DFT results

VZr$_2$Ta$_3$Hf$_3$ in R3
functional: LDA
remark: doubtful: it includes the strain energy of another functional's geometry
mixing energy relative to HfTaZr and HfTaV in the P3m1 structure: -21.64 meV per atom